formula	space group	theory	result
BiAlSe3	Ama2	r2SCAN+rVV10 shifted to the HSE06 gap	refractive index at long wavelengths 2.89; electronic permittivity 8.33; refractive index at 589 nm 3.29; birefringence at long wavelengths 0.041; birefringence at 589 nm 0.058; onset of direct absorption at 1 per μm 2.56 eV
Pb4MnSb3O13	Cm	r2SCAN+U shifted to the HSE06 gap	refractive index at long wavelengths 2.24; electronic permittivity 5.00; refractive index at 589 nm 2.35; birefringence at long wavelengths 0.056; birefringence at 589 nm 0.048; onset of direct absorption at 1 per μm 2.25 eV
Ba2CuAsO	P21/m	r2SCAN+rVV10 shifted to the HSE06 gap	refractive index at long wavelengths 2.77; electronic permittivity 7.66; refractive index at 589 nm 3.45; birefringence at long wavelengths 0.442; birefringence at 589 nm 0.601; onset of direct absorption at 1 per μm 1.28 eV
Rb2TcCl6	I4/mmm	r2SCAN+rVV10 shifted to the HSE06 gap	refractive index at long wavelengths 1.88; electronic permittivity 3.55; refractive index at 589 nm 1.95; Abbe number 17; onset of direct absorption at 1 per μm 3.49 eV; theoretical onset above band gap 0.36 eV
Y2ZnO4	Fd-3m	r2SCAN shifted to the HSE06 gap	refractive index at long wavelengths 1.90; electronic permittivity 3.62; refractive index at 589 nm 1.94; Abbe number 36; onset of direct absorption at 1 per μm 4.28 eV; theoretical onset above band gap 0.03 eV
AgInGeO4	I-4	r2SCAN shifted to the HSE06 gap	refractive index at long wavelengths 1.82; electronic permittivity 3.31; refractive index at 589 nm 1.89; birefringence at long wavelengths 0.054; birefringence at 589 nm 0.055; onset of direct absorption at 1 per μm 2.64 eV
Dy2ZnS4	Pnma	r2SCAN shifted to the HSE06 gap	refractive index at long wavelengths 2.32; electronic permittivity 5.40; refractive index at 589 nm 2.44; birefringence at long wavelengths 0.014; birefringence at 589 nm 0.019; Abbe number 16
C10H21NO7Zn	P-1	r2SCAN+rVV10 shifted to the HSE06 gap	refractive index at long wavelengths 1.59; electronic permittivity 2.52; refractive index at 589 nm 1.60; birefringence at long wavelengths 0.093; birefringence at 589 nm 0.098; Abbe number 68
ReTeS	F-43m	r2SCAN shifted to the HSE06 gap+SOC	refractive index at long wavelengths 3.91; electronic permittivity 15.3; refractive index at 589 nm 4.45; onset of direct absorption at 1 per μm 0.93 eV; theoretical onset above band gap 0.48 eV; onset of direct absorption at 10 per μm 1.57 eV
Na3H2F	P-3m1	r2SCAN shifted to the HSE06 gap	refractive index at long wavelengths 1.54; electronic permittivity 2.38; refractive index at 589 nm 1.57; birefringence at long wavelengths 0.021; birefringence at 589 nm 0.025; Abbe number 25
AgAs2Br	P3m1	r2SCAN+rVV10 shifted to the HSE06 gap	refractive index at long wavelengths 3.21; electronic permittivity 10.3; refractive index at 589 nm 3.64; birefringence at long wavelengths 0.009; birefringence at 589 nm 0.486; onset of direct absorption at 1 per μm 1.51 eV
K3Ba2AmO6	C2/m	r2SCAN shifted to the HSE06 gap	refractive index at long wavelengths 1.87; electronic permittivity 3.50; refractive index at 589 nm 1.92; birefringence at long wavelengths 0.071; birefringence at 589 nm 0.086; onset of direct absorption at 1 per μm 2.77 eV
MgMn2(BO3)2	R3	r2SCAN+U shifted to the HSE06 gap	refractive index at long wavelengths 1.76; electronic permittivity 3.08; refractive index at 589 nm 1.78; birefringence at long wavelengths 0.053; birefringence at 589 nm 0.056; Abbe number 51
NaMnIn2Cl5	Cmc21	r2SCAN+U+rVV10 shifted to the HSE06 gap	refractive index at long wavelengths 2.02; electronic permittivity 4.07; refractive index at 589 nm 2.11; birefringence at long wavelengths 0.021; birefringence at 589 nm 0.046; Abbe number 13
Fr4TlCl5	I4	r2SCAN shifted to the HSE06 gap+SOC	refractive index at long wavelengths 1.71; electronic permittivity 2.91; refractive index at 589 nm 1.74; birefringence at long wavelengths 0.001; birefringence at 589 nm 0.002; Abbe number 30
Ba3Sr2Sb3	P63/mcm	r2SCAN+rVV10 shifted to the HSE06 gap	refractive index at long wavelengths 3.22; electronic permittivity 10.4; refractive index at 589 nm 3.91; birefringence at long wavelengths 0.053; birefringence at 589 nm 0.390; onset of direct absorption at 1 per μm 0.93 eV
BiCuIO6	C2/c	r2SCAN shifted to the HSE06 gap	refractive index at long wavelengths 2.13; electronic permittivity 4.55; refractive index at 589 nm 2.21; birefringence at long wavelengths 0.082; birefringence at 589 nm 0.101; Abbe number 16
CaSiN2	Pbca	r2SCAN shifted to the HSE06 gap	refractive index at long wavelengths 2.10; electronic permittivity 4.39; refractive index at 589 nm 2.15; birefringence at long wavelengths 0.014; birefringence at 589 nm 0.016; Abbe number 31
Pb7Br2F12	P-6	r2SCAN shifted to the HSE06 gap	refractive index at long wavelengths 1.97; electronic permittivity 3.89; refractive index at 589 nm 2.02; birefringence at long wavelengths 0.035; birefringence at 589 nm 0.040; Abbe number 29
Eu(CH3ON)2(HCO2)3	C2	r2SCAN shifted to the HSE06 gap	refractive index at long wavelengths 1.59; electronic permittivity 2.53; refractive index at 589 nm 1.62; birefringence at long wavelengths 0.018; birefringence at 589 nm 0.022; Abbe number 20
Na3La2AcSe6	C2/m	r2SCAN+rVV10 shifted to the HSE06 gap	refractive index at long wavelengths 2.32; electronic permittivity 5.41; refractive index at 589 nm 2.48; birefringence at long wavelengths 0.115; birefringence at 589 nm 0.142; Abbe number 11
Rb2MoO4	C2/m	r2SCAN shifted to the HSE06 gap	refractive index at long wavelengths 1.74; electronic permittivity 3.02; refractive index at 589 nm 1.77; birefringence at long wavelengths 0.018; birefringence at 589 nm 0.019; Abbe number 36
KLaIn2Br6	R3	r2SCAN+rVV10 shifted to the HSE06 gap	refractive index at long wavelengths 1.92; electronic permittivity 3.69; refractive index at 589 nm 1.99; birefringence at long wavelengths 0.031; birefringence at 589 nm 0.035; Abbe number 18
Rb3Np2O5F2	I4/mmm	r2SCAN shifted to the HSE06 gap	refractive index at long wavelengths 1.89; electronic permittivity 3.59; refractive index at 589 nm 2.00; birefringence at long wavelengths 0.187; birefringence at 589 nm 0.255; onset of direct absorption at 1 per μm 2.74 eV
CsBa2Br5	P21/c	r2SCAN+rVV10 shifted to the HSE06 gap	refractive index at long wavelengths 1.80; electronic permittivity 3.23; refractive index at 589 nm 1.83; birefringence at long wavelengths 0.011; birefringence at 589 nm 0.011; Abbe number 35
ZnSn2F6	P21/c	r2SCAN shifted to the HSE06 gap	refractive index at long wavelengths 1.64; electronic permittivity 2.68; refractive index at 589 nm 1.67; birefringence at long wavelengths 0.020; birefringence at 589 nm 0.024; Abbe number 28
Na2GeOsO6	P1	r2SCAN shifted to the HSE06 gap	refractive index at long wavelengths 2.17; electronic permittivity 4.69; refractive index at 589 nm 2.32; birefringence at long wavelengths 0.301; birefringence at 589 nm 0.594; onset of direct absorption at 1 per μm 1.83 eV
TlMgPuBr6	P-31c	r2SCAN+rVV10 shifted to the HSE06 gap	refractive index at long wavelengths 1.80; electronic permittivity 3.24; refractive index at 589 nm 1.83; birefringence at long wavelengths 0.025; birefringence at 589 nm 0.028; Abbe number 36
Pa2Np2S7	Cm	r2SCAN shifted to the HSE06 gap	refractive index at long wavelengths 4.10; electronic permittivity 16.8; refractive index at 589 nm 2.74; birefringence at long wavelengths 1.216; birefringence at 589 nm 0.612; onset of direct absorption at 1 per μm 0.63 eV
ZnVSi2O6	C2/c	r2SCAN+U shifted to the HSE06 gap	refractive index at long wavelengths 1.74; electronic permittivity 3.01; refractive index at 589 nm 1.76; birefringence at long wavelengths 0.055; birefringence at 589 nm 0.062; onset of direct absorption at 1 per μm 4.17 eV
Ca3Sc2(SeO3)6	R-3c	r2SCAN shifted to the HSE06 gap	refractive index at long wavelengths 1.83; electronic permittivity 3.34; refractive index at 589 nm 1.86; birefringence at long wavelengths 0.106; birefringence at 589 nm 0.113; Abbe number 38
CaAc2ZrO6	P21/c	r2SCAN shifted to the HSE06 gap	refractive index at long wavelengths 1.98; electronic permittivity 3.94; refractive index at 589 nm 2.02; birefringence at long wavelengths 0.028; birefringence at 589 nm 0.030; Abbe number 45